Computed values

crystal & system & functional & remark & stable charge across the gap of amorphous InGaZn4O7 [e] \\
\hline
Hf on Zn's site with added H near the interface of amorphous HfO2 on amorphous InGaZn4O7 & 2.1 Å into the amorphous InGaZn4O7 from interface 1 & hybrid DFT (HSE06) & one site in one model; shallow levels aren't counted & 3 \\